DFT results

Compound & Space group & System & Theory & Site-averaged isomer shift δ$_{IS}$ (rel. to Ir metal) [mm/s] \\
\hline
Ca$_{2}$NiIr$_{3}$Si$_{4}$ & P$\bar{4}$m2 & Ir-193 Moessbauer spectrometry & DFT (r2SCAN) & 1.28 \\
Sc5RhIr4 & P4/mmm & 193Ir Mössbauer spectrum & DFT (r2SCAN) & 1.11 \\
NiRuIr$_{3}$ & P2$_{1}$/m & Ir-193 Moessbauer spectrometry & DFT (r2SCAN) & 0.46 \\
Ti3V3Ir2 & Pmm2 & 193Ir Mössbauer spectrum & DFT (r2SCAN) & 2.22 \\
CrRhIr3 & Cm & 193Ir Mössbauer spectrum & DFT (r2SCAN) & 0.58 \\
MnRu3Ir12 & P4/mmm & 193Ir Mössbauer spectrum & DFT (r2SCAN) & 0.41 \\
Zr$_{2}$CoIrAs$_{2}$ & Pm & Ir-193 Moessbauer spectrometry & DFT (r2SCAN) & 0.33 \\
Sr$_{2}$Ir$_{3}$Al$_{9}$ & Cmcm & Ir-193 Moessbauer spectrometry & DFT (r2SCAN) & 0.42 \\
RuIr$_{3}$Ga$_{4}$ & Pmmm & Ir-193 Moessbauer spectrometry & DFT (r2SCAN) & -1.16 \\
ScMg$_{3}$Ir$_{8}$ & P3m1 & Ir-193 Moessbauer spectrometry & DFT (r2SCAN) & 1.04 \\
Sc$_{6}$IrCu$_{2}$ & Immm & Ir-193 Moessbauer spectrometry & DFT (r2SCAN) & 1.95 \\
La2FeIr3As4 & P-4m2 & 193Ir Mössbauer spectrum & DFT (r2SCAN) & -0.19 \\
NiIr$_{3}$ & Pmmm & Ir-193 Moessbauer spectrometry & DFT (r2SCAN) & 0.35 \\
Hf$_{6}$MoIr$_{5}$ & Cmmm & Ir-193 Moessbauer spectrometry & DFT (r2SCAN) & 1.31 \\
Ir$_{3}$Ga$_{2}$Al & P4/mmm & Ir-193 Moessbauer spectrometry & DFT (r2SCAN) & -1.05 \\
Ir$_{2}$SnSb & Pmc2$_{1}$ & Ir-193 Moessbauer spectrometry & DFT (r2SCAN) & -0.94 \\
YZrIr$_{2}$Ga$_{4}$ & Amm2 & Ir-193 Moessbauer spectrometry & DFT (r2SCAN) & 0.40 \\
Sr$_{2}$Ir$_{4}$InGa$_{3}$ & P$\bar{4}$m2 & Ir-193 Moessbauer spectrometry & DFT (r2SCAN) & 0.35 \\
La$_{2}$RuIr$_{3}$Ga$_{4}$ & P$\bar{4}$m2 & Ir-193 Moessbauer spectrometry & DFT (r2SCAN) & 0.77 \\
Ti$_{6}$Ir$_{5}$Pd & C2/m & Ir-193 Moessbauer spectrometry & DFT (r2SCAN) & 1.31 \\
Y$_{2}$NiIr$_{3}$Ge$_{4}$ & P$\bar{4}$m2 & Ir-193 Moessbauer spectrometry & DFT (r2SCAN) & 0.58 \\
Ca$_{6}$Ir$_{2}$Ag & Immm & Ir-193 Moessbauer spectrometry & DFT (r2SCAN) & 2.02 \\
W$_{2}$Ir$_{3}$Ga & P4/mmm & Ir-193 Moessbauer spectrometry & DFT (r2SCAN) & 0.36 \\
Ir2Cd3H12 & P1 & 193Ir Mössbauer spectrum & DFT (r2SCAN) & 0.32 \\